DFT results

We ran HSE on the (11-20) surface of Ba2AgCu (space group R3m) (4.6 Å film) and found that its computed band gap is 0.00 eV.
We ran HSE12 on Au3 Cu2 Pd3(100) surface (space group Immm, #71) (9.8 Å slab) and found that its computed band gap is 0.00 eV.
We ran BLYP on Au2 Ir3 La4 Rh1 (space group Cm, #8) and found that its computed band gap is 0.00 eV.
When La3 Rh1 Se2 (space group I4/mmm, #139) is calculated with HSE, the computed band gap is 0.00 eV.